DFT results

According to DD-RSH-CAM, $\mathrm{Ta_{Sc}}$ in wolframite-type O$_4$ScTa has a (2+/+) defect level above the top of the valence band of 5.12 eV, a (2+/+) defect level below the bottom of the conduction band of 1.95 eV, a (+/0) defect level above the top of the valence band of 5.71 eV, a donor ionization energy (+/0) of 1.37 eV, an acceptor ionization energy (0/-) of 6.36 eV and a (0/-) defect level below the bottom of the conduction band of 0.72 eV. According to HSE, $\mathrm{As_{Se}}$ in Sc$_2$Se$_3$ (Fddd, #70) (Wyck. 32h, x/a = 0.12, y/b = 0.37, z/c = 0.21) (remark: further charges may be stable) has a (3+/0) defect level above the top of the valence band of 0.13 eV, a (3+/0) defect level below the bottom of the conduction band of 1.33 eV, an acceptor ionization energy (0/-) of 0.44 eV and a (0/-) defect level below the bottom of the conduction band of 1.02 eV. At the r²SCAN with HSE06 band edges level, $\mathrm{Se_{P}}$ in Au$_3$P$_7$Sn (P2$_1$/m, #11) (4f position, fractional coordinates 0.28, 0.09, 0.2) shows a (+/0) defect level above the top of the valence band of 0.46 eV and a donor ionization energy (+/0) of 0.01 eV. At the DD-RSH-CAM level, $\mathrm{Li_{Zn}}$ in As$_3$SbSi$_2$Zn$_2$ (C2, #5) shows an acceptor ionization energy (0/-) of 0.02 eV and a (0/-) defect level below the bottom of the conduction band of 1.38 eV. At the r²SCAN with HSE06 band edges level, $\mathrm{V_{As}}$ in luzonite-type AlAs$_4$Ga$_3$ shows a (-/3-) defect level above the top of the valence band of 1.37 eV and a (-/3-) defect level below the bottom of the conduction band of 0.29 eV. According to r²SCAN with HSE06 band edges, $\mathrm{V_{O}}$ in Bi$_4$BrNbO$_8$ (Pbcn, #60) (crystallographic site 8d, x/a = 0.09, y/b = 0.43, z/c = 0.81) (remark: further charges may be stable; By its imaginary polar vibration the perfect crystal would distort at 0 K, and these numbers are for the undistorted form) has a (2+/+) defect level above the top of the valence band of 2.77 eV, a (2+/+) defect level below the bottom of the conduction band of 0.02 eV, a (+/0) defect level above the top of the valence band of 2.79 eV and a donor ionization energy (+/0) of 0.00 eV. At the DD-RSH-CAM level, $\mathrm{Cl_{O}}$ in B$_{10}$O$_{21}$Pb$_6$ (P-1, #2) (on the 2i (0.45, 0.78, 0.47) site) (remark: further charges may be stable) shows a (+/0) defect level above the top of the valence band of 4.32 eV, a donor ionization energy (+/0) of 1.20 eV, an acceptor ionization energy (0/-) of 4.50 eV and a (0/-) defect level below the bottom of the conduction band of 1.02 eV. According to HSE, Cl on S's site in Rb2Ag4S3 (C2/m) (site 4i at 0.36 0 0.46) has a (+/0) defect level above the top of the valence band of 0.92 eV and a donor ionization energy (+/0) of 0.02 eV. According to HSE, Ba vacancy in Ba4In2Te2Se5 (P4/mbm) (site 4g at 0.15 0.66 0) (remark: further charges may be stable) has a (0/2-) defect level above the top of the valence band of 0.82 eV and a (0/2-) defect level below the bottom of the conduction band of 1.84 eV. At the r²SCAN with HSE06 band edges level, $\mathrm{Li_{Mg}}$ in GeMgN$_2$ (I-42d, #122) (remark: further charges may be stable) shows an acceptor ionization energy (0/-) of 1.03 eV and a (0/-) defect level below the bottom of the conduction band of 2.93 eV. According to r²SCAN+rVV10 with HSE06 band edges, $\mathrm{Mg_{As}}$ in orpiment (As$_2$S$_3$) (reduced coordinates (0.1, 0.31, 0.23), position 4e) has a (3+/+) defect level above the top of the valence band of 0.27 eV, a (3+/+) defect level below the bottom of the conduction band of 2.45 eV, a (+/-) defect level above the top of the valence band of 0.96 eV and a (+/-) defect level below the bottom of the conduction band of 1.76 eV. At the DD-RSH-CAM level, $\mathrm{H_{i}}$ in MgN$_2$Zr (R-3m, #166) shows a (+/0) defect level above the top of the valence band of 2.23 eV and a donor ionization energy (+/0) of 0.00 eV. According to DD-RSH-CAM, $\mathrm{Zr_{Er}}$ in Er$_2$MgSe$_4$ (Fd-3m, #227) (remark: further charges may be stable; 4f levels left out) has a (+/0) defect level above the top of the valence band of 2.17 eV and a donor ionization energy (+/0) of 0.46 eV. At the r²SCAN with HSE06 band edges level, Pd vacancy in Nb2Pd3Se8 (Pbam) (site 2a at 0 0 0) shows a (2+/0) defect level above the top of the valence band of 0.39 eV, a (2+/0) defect level below the bottom of the conduction band of 0.62 eV, an acceptor ionization energy (0/-) of 0.62 eV, a (0/-) defect level below the bottom of the conduction band of 0.39 eV, a (-/2-) defect level above the top of the valence band of 0.87 eV and a (-/2-) defect level below the bottom of the conduction band of 0.14 eV. At the DD-RSH-CAM level, $\mathrm{Fe_{Te}}$ in Bi$_2$O$_5$Te (Aem2, #39) shows a (-/2-) defect level above the top of the valence band of 2.86 eV and a (-/2-) defect level below the bottom of the conduction band of 0.93 eV. According to HSE, P vacancy in AgBiP2S6 (P-1) (site 2i at 0.06 0.39 0.93) (remark: further charges may be stable) has a (+/-) defect level above the top of the valence band of 1.07 eV, a (+/-) defect level below the bottom of the conduction band of 0.84 eV, a (-/3-) defect level above the top of the valence band of 1.81 eV and a (-/3-) defect level below the bottom of the conduction band of 0.10 eV. At the r²SCAN+rVV10 with HSE06 band edges level, $\mathrm{V_{As}}$ in As$_4$BeCdSn$_2$ (I-4, #82) (remark: further charges may be stable) shows an acceptor ionization energy (0/-) of 0.30 eV and a (0/-) defect level below the bottom of the conduction band of 0.53 eV. At the HSE level, $\mathrm{Be_{B}}$ in BLi$_3$N$_2$ (P2$_1$/c, #14) shows an acceptor ionization energy (0/-) of 0.98 eV and a (0/-) defect level below the bottom of the conduction band of 3.72 eV. According to r²SCAN with HSE06 band edges, $\mathrm{V_{Cu}}$ in orthorhombic CdCu$_2$GeSe$_4$ has an acceptor ionization energy (0/-) of 0.05 eV and a (0/-) defect level below the bottom of the conduction band of 0.89 eV. At the r²SCAN with HSE06 band edges level, $\mathrm{H_{i}}$ in tetragonal F$_2$Zn shows a (+/-) defect level above the top of the valence band of 5.09 eV and a (+/-) defect level below the bottom of the conduction band of 1.06 eV. At the HSE level, C on Sb's site in CdInSbTe (R3m) shows an acceptor ionization energy (0/-) of 0.03 eV and a (0/-) defect level below the bottom of the conduction band of 0.78 eV. According to r²SCAN+rVV10 with HSE06 band edges, $\mathrm{V_{Se}}$ in Cd$_2$HgS$_2$Se (Cmc2$_1$, #36) (remark: further charges may be stable) has a (2+/0) defect level above the top of the valence band of 0.72 eV and a (2+/0) defect level below the bottom of the conduction band of 0.67 eV. At the r²SCAN+rVV10 with HSE06 band edges level, $\mathrm{In_{Sr}}$ in In$_2$S$_4$Sr (Fddd, #70) (Wyckoff position 16f (0.12, 0.37, 0.12)) shows a (+/0) defect level above the top of the valence band of 1.47 eV, a donor ionization energy (+/0) of 1.75 eV, an acceptor ionization energy (0/-) of 1.80 eV and a (0/-) defect level below the bottom of the conduction band of 1.41 eV. According to r²SCAN with HSE06 band edges, $\mathrm{V_{Hg}}$ in AgCuHgS$_4$Si (I-4, #82) (remark: further charges may be stable) has a (2+/-) defect level above the top of the valence band of 0.08 eV, a (2+/-) defect level below the bottom of the conduction band of 1.39 eV, a (-/2-) defect level above the top of the valence band of 0.34 eV and a (-/2-) defect level below the bottom of the conduction band of 1.12 eV.